Simulation summary

Ti$_3$W$_2$MoB$_4$ [Amm2, #38] by r²SCAN => density 9.56 g/cm³, energy above competing phases 41 meV/atom, cohesive energy 6.72 eV/atom, states at Fermi level 0.32 per eV per atom
Ba3Pd2Au3 [Cmcm] by r²SCAN => density 8.69 g/cm³, energy above competing phases 17 meV/atom, cohesive energy 3.79 eV/atom, states at Fermi level 0.31 per eV per atom
La$_2$NiP [Cmcm, #63] by r²SCAN => density 5.75 g/cm³, energy above competing phases 38 meV/atom, states at Fermi level 0.56 per eV per atom
Ce1 Ru2 Si2 [I4/mmm] by PBEsol => density 7.99 g/cm³, states at Fermi level 1.01 per eV per atom
CsCl-type ScIr by r²SCAN => density 11.88 g/cm³, energy above competing phases -122 meV/atom, cohesive energy 6.70 eV/atom, states at Fermi level 0.19 per eV per atom
ScMoO$_2$ [C2/c, #15] by r2SCAN+U => density 5.14 g/cm³, energy above competing phases 277 meV/atom
EuCd$_2$I$_6$ [R-3m, #166] by r2SCAN+rVV10 => density 5.48 g/cm³, energy above competing phases 19 meV/atom, cohesive energy 2.58 eV/atom
Bi$_3$Cu$_2$Sb$_3$O$_{14}$ [R-3m, #166] by r2SCAN+rVV10 => density 8.06 g/cm³, energy above competing phases 56 meV/atom, cohesive energy 4.31 eV/atom, states at Fermi level 0.10 per eV per atom
Ta [Im-3m] by r²SCAN => density 16.65 g/cm³, energy above competing phases 9 meV/atom, cohesive energy 7.96 eV/atom, states at Fermi level 1.23 per eV per atom [lab value: density 16.65 g/cm³ (initial density of shock-compression samples), cohesive energy 187 kcal/mol (bcc, heat of sublimation)]
TlAsO$_2$ [Cc, #9] by r2SCAN+rVV10 => density 7.05 g/cm³, energy above competing phases -11 meV/atom, cohesive energy 3.95 eV/atom
Nd$_2$Sn$_2$O$_7$ (neodymium tin oxide) [Fd-3m, #227] by r²SCAN => density 7.08 g/cm³, energy above competing phases -123 meV/atom
GeCl [R-3m, #166] by r2SCAN+D4 => density 3.17 g/cm³, energy above competing phases 49 meV/atom
Ca1 Ni1 O7 P2 [P-1] by r2SCAN+U => density 3.64 g/cm³, energy above competing phases 5 meV/atom
ZnIn$_5$ [I4/mcm, #140] by r²SCAN => density 7.13 g/cm³, cohesive energy 2.22 eV/atom, states at Fermi level 0.40 per eV per atom
Ag1 As1 Hg1 O4 [Fdd2] by r2SCAN+rVV10 => density 7.75 g/cm³, energy above competing phases 0 meV/atom, cohesive energy 3.53 eV/atom, states at Fermi level 0.02 per eV per atom
MnCoGa [P3m1, #156] by r²SCAN => density 8.24 g/cm³, energy above competing phases 67 meV/atom, cohesive energy 3.79 eV/atom, states at Fermi level 0.48 per eV per atom
ordered ZnSe$_{0.75}$S$_{0.25}$ [Pmn2$_1$, #31] by r2SCAN+rVV10 => density 5.09 g/cm³, energy above competing phases 8 meV/atom, cohesive energy 3.10 eV/atom
Au$_{12}$HgSn$_6$ [R-3, #148] by r2SCAN+rVV10 => density 13.21 g/cm³, energy above competing phases 30 meV/atom, cohesive energy 3.60 eV/atom, states at Fermi level 0.28 per eV per atom
BaBiO3 [Pm-3m] by r²SCAN => density 7.85 g/cm³, energy above competing phases 27 meV/atom, cohesive energy 4.54 eV/atom, states at Fermi level 0.16 per eV per atom [lab value: BaBiO3 (orthorhombic): density 7.88 g/cm³]
ferberite (ferrous tungstate) [P2/c, #13] by r2SCAN+U => density 7.46 g/cm³, energy above competing phases -78 meV/atom [lab value: density 7.5 g/cm³ (ferberite, specific gravity)]
Y2V3O9 [P21] by r2SCAN+U => density 4.94 g/cm³, energy above competing phases 108 meV/atom
CuAs$_3$ [I-42d, #122] by r²SCAN => density 5.54 g/cm³, cohesive energy 3.08 eV/atom, states at Fermi level 0.068 per eV per atom
Al1 Ge2 U1 [P4/mmm] by r²SCAN => density 8.97 g/cm³, energy above competing phases -25 meV/atom, cohesive energy 4.56 eV/atom, states at Fermi level 0.61 per eV per atom
BaTi$_2$Nb$_2$O$_6$ [I4/mmm, #139] by r²SCAN => density 6.17 g/cm³, energy above competing phases 16 meV/atom, cohesive energy 6.63 eV/atom, states at Fermi level 0.08 per eV per atom